DFT results

Within HSE06 on r2SCAN geometries, an O atom (bonded to 1 In, 1 Ga and 1 Zn; to 1 In and 2 Ga without the defect; 1.82 Å from the defect) at an O vacancy (charge +2; the missing O was bonded to 1 Ga and 2 Zn; nearest metals Zn at 1.9 Å, Zn at 2.0 Å, Ga at 2.2 Å, Zn at 3.3 Å and Ga at 3.5 Å) in reduced-density amorphous InGaZnO₄ (ρ = 5.24 g cm⁻³) (remark: such values missed their lab check; a learned potential made the glass) is found to have a ¹⁷O NMR quadrupolar coupling parameter C_Q of 4.43 MHz.

Within HSE06, interstitial hydrogen in amorphous In₂O₃ (180-atom sample no. 1, Fermi level at the conduction band minimum, against ½H2) (remark: a learned potential made the glass; not checked against measurements; includes a lasting rearrangement of the glass) is found to have a formation energy E_f at the most favorable site for OH with two neighboring trapped electrons at charge -1 of 0.50 eV.

an adlayer of atomic C on Co(0001) (0.85 nm² cell) was studied in RPBE//rev-vdW-DF2 (remark: not checked against measurements), where its average formation energy per adsorbate with respect to CH₄ and H₂ gases, 1.2 adsorbates/nm² equals 2.35 eV.

Within PBEsol ΔSCF on r2SCAN+rVV10 geometries, a Cl atom (bonded to Sn; Cl-Sn 2.39 Å; one of 2 alike) of intact adsorbed SnCl4 on amorphous Al2O3 with 7.2 OH per nm² (coverage 0.90 per nm²) (remark: not checked against measurements; one small patch, and a learned potential made the glass; the surface is metastable, as it has a lower form) is found to have a Cl 2p3/2 CLS vs. Sn-bonded Cl in gas-phase SnCl₄ of -2.41 eV.

PF₃ on Rh(211) (1.07 nm² cell) was studied in RPBE//rev-vdW-DF2, where its mean adsorption energy per adsorbate at 0.9 per nm² (negative values mean binding) equals -1.37 eV, its mean adsorption energy per adsorbate at 1.9 per nm² (negative values mean binding) equals -1.35 eV, its mean adsorption energy per adsorbate at 2.8 per nm² (negative values mean binding) equals -1.34 eV, its mean adsorption energy per adsorbate at 3.7 per nm² (negative values mean binding) equals -1.22 eV, its mean adsorption energy per adsorbate at 4.7 per nm² (negative values mean binding) equals -1.07 eV and its mean adsorption energy per adsorbate at 5.6 per nm² (negative values mean binding) equals -0.81 eV.

N–H bond cleavage on electron attachment to gas-phase NH giving H⁻ and neutral N was studied in PBE0-D3(BJ)//ωB97X-D3(BJ) (remark: not checked against measurements), where its E_th (thermochemical, 0 K) equals 2.89 eV.

Within r2SCAN, an Al–H defect pair (Al_Hf–Hᵢ) in monoclinic hafnium oxide (space group P2₁/c, #14) (net spin 1 μB at charge -1 and 0 μB at charge -2, in a metastable form at charge -1) (remark: one charge is never the lowest (negative U); it has rearranged away from the named sites) is found to have a total mass-weighted distortion ΔQ (-1/-2) of 3.67 amu^½ Å and a peak atomic displacement for the -1/-2 charge-state pair of 0.65 angstrom.

The reaction O-H* + TaCl5 → O-TaCl4* + HCl on a-SiO₂ (4.1 OH/nm²) (1.45 nm² cell) was studied in r2SCAN+rVV10 (remark: one patch of a glass that a learned potential made; the slab has a lower form), where its r(Ta–O) for the bond formed, product structure equals 1.90 angstrom.